Calculated properties

Task: estimate the DFT-r2SCAN result for Ga4Sn2Sr3 (C2/m, #12).
Answer: computed fundamental gap including spin–orbit effects 0.00 eV

Q: What does DFT-r2SCAN give for CuPt5Si (P4/mmm, #123)?
A: The computed fundamental gap including spin–orbit effects is 0.00 eV.

Task: estimate the DFT-r2SCAN result for Al3Ir2NiScZr2 (Amm2, #38).
Answer: computed fundamental gap including spin–orbit effects 0.00 eV

Task: estimate the DFT-HSE06 result for Rb4Ac3InO8 (R-3m).
Answer: computed fundamental gap including spin–orbit effects 2.61 eV

Q: What does r²SCAN+U+rVV10 give for Br12Cs4CuSb2 (C2/m, #12)?
A: The computed fundamental gap including spin–orbit effects is 0.00 eV.

Task: estimate the r²SCAN+rVV10 result for BiSe3Sn2Y6 (C2/m, #12).
Answer: computed fundamental gap including spin–orbit effects 0.00 eV

Q: What does DFT-HSE06 give for Mg4NiBi (C2/c)?
A: The computed fundamental gap including spin–orbit effects is 0.00 eV.

Q: What does r²SCAN+rVV10 give for Ce3InS8Tl3 (R-3m, #166)?
A: The computed fundamental gap including spin–orbit effects is 0.00 eV.

Task: estimate the DFT-r2SCAN result for OsPr3 (Pnma, #62) (remark: 4f levels left out).
Answer: computed fundamental gap including spin–orbit effects 0.00 eV

Q: What does DFT-r2SCAN give for Ga2In2Pt3 (C2/m, #12)?
A: The computed fundamental gap including spin–orbit effects is 0.00 eV.

Q: What does DFT-r2SCAN give for Ge2ScTa2Y (P4mm, #99)?
A: The computed fundamental gap including spin–orbit effects is 0.00 eV.

Q: What does DFT-HSE06 give for AsTe3Zr3 (P21/m, #11)?
A: The computed fundamental gap including spin–orbit effects is 0.00 eV.